{"formula": "amorphous SiO2 with 4.1 OH/nm²", "case": "reaction O-H* + RuO4 → O-RuO3(OH)* at a full inhibitor layer of benzotriazole (bound by benzotriazole + OH* → C6H4N3* + H2O; 2.1 per nm²), less one molecule per cell,, 1.45 nm² cell, gas at 10 Pa", "xc": "transition-state theory on rev-vdW-DF2//r2SCAN+rVV10", "remark": "not checked against measurements; one patch of a glass that a learned potential made; the reference layer relaxed to a lower form; the slab has a lower form; with estimated vibrations", "log10 of the surface reaction rate constant relative to the adsorbed state, k in s⁻¹, T = 250 °C": 0.6}
{"formula": "amorphous Al2O3 with 7.2 OH/nm²", "case": "reaction MoF6 → MoF5* + F* at a full inhibitor layer of butylphosphonic acid (bound by BuPO3H2 + OH* → PC4H10O3* + H2O; 5.4 per nm²), less one molecule per cell,, 1.11 nm² cell, gas at 10 Pa", "xc": "transition-state theory on optB88-vdW//r2SCAN+rVV10", "remark": "not checked against measurements; a higher saddle may lie on the way; an unconfirmed saddle; one patch of a glass that a learned potential made; the reference layer relaxed to a lower form; the slab has a lower form; with estimated vibrations", "log10 of the surface reaction rate constant relative to the adsorbed state, k in s⁻¹, T = 400 °C": 1.7}
{"formula": "bare W(110)", "case": "reaction Hf(NMe2)4 → Hf(NMe2)3* + NMe2* (Hf(NMe2)4 = tetrakis(dimethylamido)hafnium) at a full inhibitor layer of HCOOH (bound by HCOOH → CHO2* + ½ H2; 7.4 per nm²), less one molecule per cell,, 1.48 nm² cell, gas at 10 Pa", "xc": "transition-state theory on optB88-vdW//r2SCAN+rVV10", "remark": "not checked against measurements; the inhibitors move aside, over an unknown barrier; with estimated vibrations", "log10 of the surface reaction rate constant relative to the adsorbed state, k in s⁻¹, T = 250 °C": -8.1}
{"formula": "amorphous HfO2 with 6.7 OH/nm²", "case": "reaction MoO2Cl2 → MoO2Cl* + Cl* at a full inhibitor layer of butylphosphonic acid (bound by BuPO3H2 + OH* → PC4H10O3* + H2O; 3.3 per nm²), 1.19 nm² cell, gas at 10 Pa", "xc": "transition-state theory on ωB97M-V//r2SCAN+rVV10", "remark": "not checked against measurements; an unconfirmed saddle; one patch of a glass that a learned potential made; with estimated vibrations", "log10 of the surface reaction rate constant relative to the adsorbed state, k in s⁻¹, T = 400 °C": 8.0}
{"formula": "amorphous Si3N4 surface with 4.3 NH2 nm⁻² and 4.3 NH nm⁻²", "case": "reaction [C2H3O2]* + MoCl5 → Cl* + [C2H3O2]MoCl4 at a full inhibitor layer of acetic acid (bound by AcOH + NH2* → C2H3O2* + NH3; 4.3 per nm²), less one molecule per cell,, 1.16 nm² cell, gas at 10 Pa", "xc": "transition-state theory on optB88-vdW//r2SCAN+rVV10", "remark": "not checked against measurements; its edge-sharing tetrahedra may be unusually reactive; one patch of a glass that a learned potential made; the slab has a lower form; with estimated vibrations", "log10 of the surface reaction rate constant relative to the adsorbed state, k in s⁻¹, T = 400 °C": -3.0}
{"formula": "amorphous Ta2O5 with 4.7 OH/nm²", "case": "reaction [C4H9O3P]H* + Hf(NMe2)4 → [C4H9O3P]Hf(NMe2)3* + HNMe2 (Hf(NMe2)4 = tetrakis(dimethylamido)hafnium) at a full inhibitor layer of butylphosphonic acid (bound by BuPO3H2 + OH* → PC4H10O3* + H2O; 4.7 per nm²), less one molecule per cell,, 1.27 nm² cell, gas at 10 Pa", "xc": "transition-state theory on HSE06-D3(BJ)//r2SCAN+rVV10", "remark": "not checked against measurements; one patch of a glass that a learned potential made; the reference layer relaxed to a lower form; the slab has a lower form; with estimated vibrations", "log10 of the surface reaction rate constant relative to the adsorbed state, k in s⁻¹, T = 250 °C": 11.0, "common logarithm of the rate coefficient for the reverse process (per second) at 250 °C": 3.7, "−kB d ln k_des/d(1/T) of the gaseous product at 250 °C [eV]": 0.36, "log10 of the first-order rate constant for desorption of the gaseous product in s⁻¹ at 250 °C": 12.6, "log10 of the reactive uptake coefficient at 250 °C": -0.7}
{"formula": "Ru(0001) (clean surface)", "case": "reaction [C6H17N2Si]* + Ta(NMe2)5 → NMe2* + [C6H17N2Si]Ta(NMe2)4* (Ta(NMe2)5 = pentakis(dimethylamido)tantalum) at a full inhibitor layer of bis(dimethylamino)dimethylsilane (bound by SiMe2(NMe2)2 → SiC6H17N2* + ½ H2; 1.9 per nm²), 1.57 nm² cell, gas at 10 Pa", "xc": "transition-state theory on rev-vdW-DF2//r2SCAN+rVV10", "remark": "not checked against measurements; from a constrained structure, not a true saddle; with estimated vibrations", "log10 of the surface reaction rate constant relative to the adsorbed state, k in s⁻¹, T = 250 °C": -23.5}
{"formula": "Mo(110) (clean surface)", "case": "reaction MoO2Cl2 → MoO2Cl* + Cl* at a full inhibitor layer of hexafluoroacetylacetone (enol) (bound by Hhfac → C5HO2F6* + ½ H2; 2.6 per nm²), 1.54 nm² cell, gas at 10 Pa", "xc": "transition-state theory on rev-vdW-DF2//r2SCAN+rVV10", "remark": "not checked against measurements; from a constrained structure, not a true saddle; the top may be a constrained point on the way into the layer; with estimated vibrations", "log10 of the surface reaction rate constant relative to the adsorbed state, k in s⁻¹, T = 400 °C": -4.9}
{"formula": "bare TiN(100) slab", "case": "reaction Hf(NEtMe)4 → C12H31HfN4* + H* (by C-H scission, with the H going to the surface's N; Hf(NEtMe)4 = tetrakis(ethylmethylamido)hafnium), 1.16 nm² cell, gas at 10 Pa", "xc": "transition-state theory on rev-vdW-DF2//r2SCAN+rVV10", "remark": "this method missed its lab check on sticking probabilities; crowded by its periodic images; with estimated vibrations", "log10 of the surface reaction rate constant relative to the adsorbed state, k in s⁻¹, T = 250 °C": 2.1}